Computed values

We ran binary-encounter-Bethe (BEB) theory on G0W0 levels//ωB97X-D3(BJ) on gaseous IrCl3 (name: iridium trichloride) (remark: not checked against measurements) and found that its electron-impact TICS at 70 eV is 16.2 Å², its electron-impact TICS at 100 eV is 15.6 Å², its electron-impact TICS at 200 eV is 12.3 Å², its electron-impact TICS at 500 eV is 7.12 Å² and its electron-impact TICS at 1000 eV is 4.30 Å². When gaseous GaHBr (name: bromohydridogallium) is calculated with binary-encounter-Bethe (BEB) theory on G0W0 levels//ωB97X-D3(BJ) (remark: not checked against measurements), the electron-impact TICS at 70 eV is 8.18 Å², the electron-impact TICS at 100 eV is 7.69 Å², the electron-impact TICS at 200 eV is 5.97 Å², the electron-impact TICS at 500 eV is 3.60 Å² and the electron-impact TICS at 1000 eV is 2.25 Å². We ran binary-encounter-Bethe (BEB) theory on G0W0 levels//ωB97X-D3(BJ) on gaseous YH(OEt)2 (name: diethoxohydridoyttrium) (remark: not checked against measurements) and found that its electron-impact TICS at 70 eV is 20.9 Å², its electron-impact TICS at 100 eV is 20.4 Å², its electron-impact TICS at 200 eV is 16.3 Å², its electron-impact TICS at 500 eV is 9.65 Å² and its electron-impact TICS at 1000 eV is 5.86 Å². When gaseous MoCl5(py) (name: pentachloro(pyridine)molybdenum) is calculated with binary-encounter-Bethe (BEB) theory on Hartree-Fock orbitals with an ωB97M-V threshold (remark: not checked against measurements; its ionization threshold is unsure), the electron-impact TICS at 70 eV is 30.1 Å², the electron-impact TICS at 100 eV is 29.4 Å², the electron-impact TICS at 200 eV is 23.3 Å², the electron-impact TICS at 500 eV is 13.6 Å² and the electron-impact TICS at 1000 eV is 8.26 Å². We ran binary-encounter-Bethe (BEB) theory on G0W0 levels//ωB97X-D3(BJ) on gaseous AsF2 (name: arsenic difluoride) (remark: not checked against measurements) and found that its electron-impact TICS at 70 eV is 5.49 Å², its electron-impact TICS at 100 eV is 5.63 Å², its electron-impact TICS at 200 eV is 4.87 Å², its electron-impact TICS at 500 eV is 3.08 Å² and its electron-impact TICS at 1000 eV is 1.93 Å². When gaseous Ru(EtCp)Et(CO)2 (name: dicarbonyl(ethyl)(ethylcyclopentadienyl)ruthenium) is calculated with binary-encounter-Bethe (BEB) theory on G0W0 levels//ωB97X-D3(BJ) (remark: not checked against measurements), the electron-impact TICS at 70 eV is 36.2 Å², the electron-impact TICS at 100 eV is 35.5 Å², the electron-impact TICS at 200 eV is 28.5 Å², the electron-impact TICS at 500 eV is 16.9 Å² and the electron-impact TICS at 1000 eV is 10.3 Å². We ran binary-encounter-Bethe (BEB) theory on G0W0 levels//ωB97X-D3(BJ) on gaseous SiH3(NC4H8) (name: (pyrrolidino)silane) (remark: not checked against measurements) and found that its electron-impact TICS at 70 eV is 17.7 Å², its electron-impact TICS at 100 eV is 17.1 Å², its electron-impact TICS at 200 eV is 13.3 Å², its electron-impact TICS at 500 eV is 7.68 Å² and its electron-impact TICS at 1000 eV is 4.62 Å². We ran binary-encounter-Bethe (BEB) theory on G0W0 levels//ωB97X-D3(BJ) on gaseous SiMeCl2 (name: dichloro(methyl)silicon) (remark: not checked against measurements) and found that its electron-impact TICS at 70 eV is 13.2 Å², its electron-impact TICS at 100 eV is 12.5 Å², its electron-impact TICS at 200 eV is 9.54 Å², its electron-impact TICS at 500 eV is 5.41 Å² and its electron-impact TICS at 1000 eV is 3.23 Å². When gaseous ZnMe(SiCl3) (name: methyl(trichlorosilyl)zinc) is calculated with binary-encounter-Bethe (BEB) theory on G0W0 levels//ωB97X-D3(BJ) (remark: not checked against measurements), the electron-impact TICS at 70 eV is 19.2 Å², the electron-impact TICS at 100 eV is 18.5 Å², the electron-impact TICS at 200 eV is 14.7 Å², the electron-impact TICS at 500 eV is 8.81 Å² and the electron-impact TICS at 1000 eV is 5.43 Å². When gaseous RuBr2(CO)2 (name: dibromodicarbonylruthenium) is calculated with binary-encounter-Bethe (BEB) theory on G0W0 levels//ωB97X-D3(BJ) (remark: not checked against measurements), the electron-impact TICS at 70 eV is 19.6 Å², the electron-impact TICS at 100 eV is 19.0 Å², the electron-impact TICS at 200 eV is 15.2 Å², the electron-impact TICS at 500 eV is 8.99 Å² and the electron-impact TICS at 1000 eV is 5.48 Å². We ran binary-encounter-Bethe (BEB) theory on G0W0 levels//ωB97X-D3(BJ) on gaseous Ti(NMe2)(OH)3 (name: (dimethylamido)trihydroxotitanium) (remark: not checked against measurements) and found that its electron-impact TICS at 70 eV is 18.5 Å², its electron-impact TICS at 100 eV is 18.5 Å², its electron-impact TICS at 200 eV is 15.3 Å², its electron-impact TICS at 500 eV is 9.28 Å² and its electron-impact TICS at 1000 eV is 5.70 Å².